Calculated properties

Within r²SCAN, monoclinic Tl$_3$LuCd$_4$Zn$_6$Mn$_2$Sc$_2$S$_{18}$ (P2/m) is found to have a largest atomic moment of 4.15 μB, a magnetisation of 0.00 T and a lead of parallel spins over the best other order of -114 meV per magnetic atom. Within r²SCAN+U+rVV10, monoclinic Cu$_3$(SeO$_3$)$_2$F$_2$ (C2/m) is found to have a density of 4.72 g/cm³ and an energy above competing phases of 68 meV/atom. triclinic (NO$_2$)$_2$Zr$_4$(NO$_3$)(PO$_4$)$_2$(OH)F$_{10}$ (P1) was studied in r²SCAN, where its bulk modulus equals 16 GPa. Within r²SCAN, hexagonal SrF$_2$ (P6$_3$mc) is found to have a computed band gap of 7.22 eV.